DFT results

B3LYP-D4/C-PCM with 12 explicit outer waters predicts that aqueous [Hf(H3SiO4)2(OH)3(H2O)]⁻ (octahedral, singlet, ligand bound by 2 O, protonated at O ×6; ligand, in any protonation state: silicate) has an average distance between Hf and the ligand's coordinating O of 2.071 Å, a Hf–O(H) bond length (avg.) of 2.100 Å, a mean Hf–O(H2O) bond length of 2.259 Å, a total number of HBs donated to the outer solvating waters of 5 and a hydrogen-bond number N<sub>HB</sub> (donor: outer waters, acceptor: solute) of 8.